{"compound": "AlBN2", "space_group": "P3m1, trigonal", "method": "PW91", "hole mass (harmonic mean over directions) [m_e]": 0.839}
{"compound": "HfSnS3Se", "space_group": "P3m1, trigonal", "system": "-1.2% uniaxial strain along [1-100]", "method": "GGA-PBEsol", "remark": "doubtful: the gap is so narrow that the bands may be inverted", "electron effective mass [m_e]": 0.42}
{"compound": "ordered Ga0.5Al0.5Sb", "space_group": "P-4m2, tetragonal", "method": "PET-OMat-S (machine-learned potential)", "lowest optical phonon at the zone centre (negative if imaginary) [cm⁻¹]": 63.32}
{"compound": "GeTi2O4", "space_group": "Fd-3m, cubic", "method": "GGA-PBE", "density [g/cm³]": 4.516, "mean distance to the nearest neighbour [Å]": 2.086, "lattice constant a [Å]": 8.809, "mean distance from the Ti site to its 6 nearest neighbours [Å]": 2.078}